Calculated properties

Formula  System  Method  Remark  Ti 2p3/2 relative binding energy (substrate line set to zero) [eV]
hydroxylated anatase TiO2(001), with 4.7 terminal OH per nm²  surface Ti atom (bonded to 4 O, and to O of the adsorbate; 1.5 Å below the adsorbate-free surface's top heavy atom) beside reacted MeCHO (turned into C2H5O2 (with OH from the slab, on Ti)), coverage 0.78 per nm²  PBEsol ΔSCF on r²SCAN+rVV10 geometries  the real surface's full reconstruction is left out; other products may be lower; less sure for a transition metal in a compound  -0.35